DFT results

| Compound | Symmetry | Functional | Remark | me* [mₑ] |
|---|---|---|---|---|
| Ba2BiNbO6 | R3, No. 146 | r2SCAN+rVV10 | - | 1.95 |
| InAl5As3P3 | P3m1, No. 156 | DFT-r2SCAN | - | 0.33 |
| MgLa2HfO6 | R-3, No. 148 | DFT-r2SCAN | doubtful: two programs disagree under PBEsol | 2.44 |
| PZT 50/50 | P4/mmm, No. 123 | rSCAN | doubtful | 0.81 |